First-principles data

## bixbyite In2O3 [Ia-3], As on O's site, charge +1, As relaxed off the site, no free-carrier scattering, 1e20 defects/cm³
PBEsol (partly with r2SCAN force constants) + T-matrix and Boltzmann transport results
remark: the same calculation in r2SCAN missed its lab check on dopants that give free carriers
lattice thermal conductivity κL at 300 K in the mass-only approximation for defect scattering: 12.5 W m⁻¹ K⁻¹

## isolated system of one neutral carbon atom and one neutral nickel atom, lowest electronic state found, spin-unrestricted
scalar-relativistic r2SCAN results
S² expectation value at an internuclear distance of 0.8 Å: 2.00
S² expectation value at an internuclear distance of 0.9 Å: 2.00
S² expectation value at an internuclear distance of 1 Å: 2.00
S² expectation value at an internuclear distance of 1.1 Å: 2.01
S² expectation value at an internuclear distance of 1.2 Å: 0.00
S² expectation value at an internuclear distance of 1.3 Å: 0.00

## amorphous InGaZnO4, O atom (bonded to 2 In, 1 Ga and 1 Zn; 3.04 Å from the defect) at an O vacancy holding one H (charge -1; as H on metal; the missing O was bonded to 1 In and 3 Ga; nearest metals Ga at 2.0 Å, Ga at 2.2 Å, Ga at 2.5 Å, In at 2.5 Å and In at 2.9 Å)
r²SCAN results
remark: not checked against measurements; a learned potential made the glass; metals trap two of the electrons, and in HSE06 such forms are almost never as stable as charge +1; without the cell's charged background, about 0.2 eV higher per unit of positive charge; with the core hole its sign may differ
O 1s BE shift (initial state only) vs. mean O BE of the defect-free film: -0.25 eV
O 1s BE shift (initial state only, same atom, defective minus pristine): 0.08 eV

## AlH(CH3)Cl(ads) → AlHCl(ads) + CH3(ads) on mixed-terminated (Al/Co) CoAl(110)
optB88-vdW//rev-vdW-DF2 results
remark: the same calculation in rev-vdW-DF2 missed its lab check; no saddle, as the path falls straight to the products
energy barrier of the proposed pathway from the adsorbed reactant: 0.31 eV
barrier along the proposed path, relative to the gas-phase reactant: -2.33 eV

## H-terminated Ge(100)-(2×1), one H per surface dimer atom, reaction SnCl4 → SnCl3* + Cl*, 1.28 nm² cell, gas at 10 Pa
transition-state theory on rev-vdW-DF2//r2SCAN+rVV10 results
remark: this method missed its lab check on sticking probabilities; a lower path may exist; with estimated vibrations
log10 of the net rate per site in s⁻¹ at 150 °C, ignoring competing reactions: -11.1
log10 of the net rate per site in s⁻¹ at 250 °C, ignoring competing reactions: -9.0
log10 of the net rate per site in s⁻¹ at 350 °C, ignoring competing reactions: -7.6
log10 of the net rate per site in s⁻¹ at 450 °C, ignoring competing reactions: -7.7

## alpha-quartz SiO2 [No. 154], boron-on-silicon substitution paired with a carbon-on-oxygen substitution (B_{Si}–C_{O}), charge -1, spin 1, about C1 symmetry, nucleus: C with 1 B at 1.59 Å and 1 Si at 1.78 Å, part of the defect and with the most spin
DD-PBE0 on HSE06 geometries results
¹³C Fermi contact term a: 91.9 MHz
¹³C anisotropic hyperfine parameter b (A∥ = a + 2b): -36.9 MHz
∫(ρ↑ − ρ↓) dV over the atom's Voronoi cell: 1.694 electrons

## acid dissociation [Si(C4H5O6)(OH)3] ⇌ [Si(C4H4O6)(OH)3]⁻ + H⁺ in water, ligand, in any protonation state: L-tartrate
r2SCAN-D4/SMD//B3LYP-D4 with no outer waters and a literature proton hydration energy results
remark: the same calculation in ωB97M-V/SMD missed its lab check; the method's mean absolute error on like measurements is 4.0 log units
acid ionization constant (pK_a) at 25 °C: 0.9

## transition state in the aqueous oxidation of the Ge-H bond of GeH(GeH3)2-H (a cluster model of germanium) by peracetic acid with HF, 3 further explicit waters, etchant at 1 mol/L, its parts already together, one-step oxidation; at this point: Ge-O forms, H-O forms, Ge-H breaks and O-O breaks
ωB97M-V/SMD//B3LYP-D4 results
remark: probably too high, as this functional overestimates saddles with a long O-O bond
WBI of the Ge–H bond to the leaving group: 0.69
IAO net charge q(Ge) of the central atom: 0.19 e
IAO charge q(H) of the leaving atom: 0.01 e
Ge-O WBO (bond being formed): 0.11

## gas-phase fragmentation of precursor ion CuCl(N2)⁺ to product ion CuCl⁺ and neutral N2
ωB97M-V//ωB97X-D3(BJ) results
remark: not checked against measurements; unsure, as CCSD(T) disagrees
ΔE of dissociation at 0 K: 1.16 eV

## clean TiN(100) surface, ordered monolayer of the carboxylic acid C13H10O2 (R-COOH → RCOO* + ½ H2, R = biphenyl-4-yl), 4.48 molecules per nm², 2 per cell
rev-vdW-DF2 results
remark: this kind of calculation missed its lab check; such changes were mostly too negative
work function change upon coating: -0.21 eV

## acid dissociation [In(C2H7O7P2)(H2O)4]²⁺ ⇌ [In(C2H6O7P2)(H2O)4]⁺ + H⁺ in water, ligand, in any protonation state: 1-hydroxyethane-1,1-diphosphonate
PBE0-D3(BJ)/SMD//B3LYP-D4 with no outer waters and a literature proton hydration energy results
remark: the same calculation in ωB97M-V/SMD missed its lab check; the method's mean absolute error on like measurements is 4.1 log units
acid ionization constant (pK_a) at 25 °C: -3.3

## amorphous HfO2 with 6.7 OH/nm², tricarbonyl(trimethylenemethane)ruthenium adsorbed on a full inhibitor layer of aniline (bound by aniline + OH* → C6H6N* + H2O; 4.2 per nm²), 1.19 nm² cell
ωB97M-V//r2SCAN+rVV10 results
remark: not checked against measurements; one patch of a glass that a learned potential made
energy of molecular adsorption, with negative values meaning bound: -0.53 eV